First-principles data

initially bare monoclinic HfO2(-111), then modified (added HCl: 3.1 per nm²), recoil ejection of Cl from the surface, kick along the outward normal to the Cl atom, which has 1 Cl-Hf bond to the surface and is outermost, 1.31 nm² cell at 0 K
functional: r2SCAN+rVV10 on r2SCAN geometries
remark: not checked against measurements
energy cost of removing a neutral chlorine atom with all atomic positions fixed: 5.74 eV

substrate-free ZrO2 film 6 cation layers thick, cut parallel to the (001) plane of the antipolar Pbca crystal, indexing cell: 10.1 × 5.3 × 5.1 Å, in-plane lattice: relaxed, reference area: as cut, surfaces: bare
functional: one-shot HSE06 on r2SCAN+rVV10 orbitals and geometries
remark: not checked against measurements; the k-mesh can miss a band edge
E_vac − E_VBM averaged over both surfaces: 7.73 eV
EA (average of both surfaces): 2.66 eV
theoretical Eg (counting any surface states): 5.07 eV

Ir in Fm-3m, free-standing 1.78 nm thick (111) film, 8-atomic-layer slab, ordered H adsorption on the top side at a coverage of 7.8 × 10¹⁴ atoms/cm²
functional: RPBE on rescaled r2SCAN geometries
remark: this method missed its lab check on elements' work functions
mean work function φ (upper and lower surfaces): 5.35 eV

W2B in I4/mcm, r²SCAN geometry
functional: PBEsol
remark: the lattice has imaginary phonons at 295 K in one or more functionals
average Fermi velocity: 5.92 ×10⁵ m/s